First-principles data

## beta-silicon nitride in P63/m, Ti on the Si site next to a vacant N site (TiSi–VN), charge -2, spin 1/2, on the N site with 3 Si at a mean 1.74 Å, about Cs symmetry, nucleus: N with 2 Si at 1.67 to 1.68 Å and 1 Ti at 2.00 Å, 2.0 Å from the atom with the most spin
DFT-HSE06 results
PAW-sphere p spin population of the atom: -0.007 electrons

## amorphous In-Zn oxide (In:Zn = 1:1), In atom (bonded to 5 O; to 6 O without the defect; 2.18 Å from the defect) at an O vacancy (charge 0; the missing O was bonded to 3 In and 1 Zn; nearest metals Zn at 1.9 Å, In at 2.1 Å, In at 2.2 Å, In at 2.7 Å and Zn at 3.3 Å)
DFT-r2SCAN results
remark: not checked against measurements; a learned potential made the glass; the structure isn't a minimum in HSE06; it may ionize in a larger cell; with the core hole its sign may differ
In 1s binding energy shift without final-state effects, relative to the In average in the defect-free film: 0.04 eV
initial-state chemical shift of the In 1s XPS binding energy from the same atom's defect-free value: 0.48 eV

## gaseous MgH, name: magnesium monohydride
ωB97M-V//ωB97X-D3(BJ) results
Mg 3s contribution to the orbital occupied by the extra electron at the optimized anion geometry: 52 %
H 1s contribution to the orbital occupied by the extra electron at the optimized anion geometry: 27 %
fraction of the relaxed anion's excess-electron orbital outside the occupied free-atom shells: 21 %
RMS orbital radius of the additional electron in the relaxed negative ion: 2.5 angstrom

## polar orthorhombic (Pca21) ZrO2 with In on 12.5% of the cation sites and Nb on 12.5% of the cation sites, stress-free, one quasi-random Zr24In4Nb4O64 cell
r2SCAN+rVV10 results
effective number of nearest neighbors of In: 6.5
average first-shell bond length of In: 2.194 angstrom
effective number of nearest neighbors of Zr: 6.7
average first-shell bond length of Zr: 2.143 angstrom
effective number of nearest neighbors of Nb: 6.3
average first-shell bond length of Nb: 2.036 angstrom

## the reaction SiHCl2* → SiCl2* + H* on Si/Ti-terminated Ti5Si3(0001)
r2SCAN+rVV10//rev-vdW-DF2 results
remark: not checked against measurements; run without spin, with rev-vdW-DF2's change with spin added; the program warned about an electronic state
reaction energy for separately adsorbed reactants and products: -0.96 eV

## dissociative electron capture by Pd(O2CH) to form Pd + O2CH⁻ in the gas phase
B2GP-PLYP-D3(BJ)//ωB97X-D3(BJ) results
remark: not checked against measurements
0 K thermochemical threshold energy: -0.58 eV

## Pt substituting for one Cu atom at a depth of 2.5 Å in Cu(110)
BEEF-vdW on rescaled rev-vdW-DF2 geometries results
remark: the same calculation in rev-vdW-DF2 missed its lab check on pure metals; run without spin, though it may be magnetic
substitutional formation energy E_form (Pt supplied by solid platinum, Cu removed to solid copper): -0.44 eV
energy of segregation from the corresponding site 3.7 Å deep to this site (negative if favorable): 0.16 eV

## SiBr2* → SiBr* + Br* on the Si-terminated Mo3Si(110) surface
harmonic transition-state theory on RPBE//rev-vdW-DF2 results
log10 of the forward rate coefficient in s⁻¹ at 200 °C: 9.9
log10 of the forward rate coefficient in s⁻¹ at 300 °C: 10.5
log10 of the forward rate coefficient in s⁻¹ at 400 °C: 10.8
log10 of the reverse rate coefficient in s⁻¹ per surface site at 300 °C, for unit coverages of the reacting species: 9.0
log10 of the reactive sticking probability at 300 °C: 0.0

## amorphous-phase MgSiO3, reaction Si-O + H2O → Si-OH + H-O of one molecule with one Si-O bond, for one 1.6 Å Si–O bond chosen for a low-energy transition state, attacked Si bonded to 4 O, leaving O bonded to 1 Si and 3 Mg at 116°, 118° and 139° to that bond
transition-state theory on r2SCAN+rVV10 results
remark: not checked against measurements; a learned potential made the glass; other bonds change too; may be several orders of magnitude too high; the search is unsure in glasses with a metal; rough, as the saddle's unstable mode wasn't resolved; the attacked bond doesn't fully break; counted from a lower form of the glass; no tunnelling or back reaction
log10 per-bond rate (s⁻¹, equilibrated with 1 bar of gas, 25 °C): -7.4

## an adlayer of OH on Co(0001), 0.85 nm² cell
RPBE//rev-vdW-DF2 results
remark: not checked against measurements; at best metastable in rev-vdW-DF2
mean formation energy per adsorbate at 11.8 per nm², against H2O(g) and H2(g): 0.25 eV
mean formation energy per adsorbate at 14.1 per nm², against H2O(g) and H2(g): 0.39 eV

## amorphous ternary oxide containing indium and gallium in a mole ratio of 1 to 5, O atom (neighbours Ga at 1.85 Å (which has 3 O), Ga at 1.93 Å (5 O), Ga at 2.04 Å (6 O); 3.45 Å from the defect) at interstitial H (charge 0; as a hydroxyl; nearest metals Ga at 2.1 Å, Ga at 2.4 Å, In at 2.7 Å, Ga at 2.7 Å and Ga at 3.3 Å)
HSE06 on r2SCAN geometries results
remark: a learned potential made the glass; this form is never the stable one in HSE06
s-channel spin population in the atom's projector augmented-wave sphere: 0.006 electrons
atomic p spin population (PAW sphere): 0.056 electrons

## Si(110) surface with each topmost Si atom bonded to one H atom, etch step (*Si)(*SiH)2SiH + H2O(g) → (*Si)(*SiH)SiH(OH) + *SiH2 (H2O breaking the Si-Si chain bond), periodic slab with a lateral area of 1.25 nm²
r2SCAN+rVV10 results
out-of-plane dipole change per cell at the transition state (relative to the surface before reaction, positive outwards): 0.07 e Å
Hirshfeld partial charge on the reacting oxygen in the transition state: -0.16 e
Hirshfeld partial charge on the reacting hydrogen in the transition state: 0.06 e
outward dipole moment of the cell with the products adsorbed, relative to the unreacted surface: 0.07 e Å